Calculated properties

| compound | space group | system | functional | atomic volume [A^3/atom] |
|---|---|---|---|---|
| H2CoSeO5 | C2/c, no. 15 | - | PBE | 11.1 |
| Li$_{2}$FCl | P4/mmm, No. 123 | - | PBEsol | 12.7 |
| MgZn$_{2}$Te$_{3}$ | Imm2, No. 44 | - | SevenNet-l3i5 (machine-learned potential) | 31.2 |
| Ta$_{2}$VC$_{3}$ | I4/mmm, No. 139 | - | r²SCAN | 10.6 |
| Ag$_{2}$Bi | P6/mmm, No. 191 | - | PBE+D3(BJ) | 21.9 |
| Zn2Cd2SeTe3 | R3m | -3.6% biaxial strain in the (0001) plane | Stillinger-Weber (force field) | 28.2 |
| MgMnZnN$_{3}$ | Cc, No. 9 | spin polarisation off | PBE | 11.7 |
| Al$_{4}$AsN$_{3}$ | Cm, No. 8 | - | r²SCAN | 13.0 |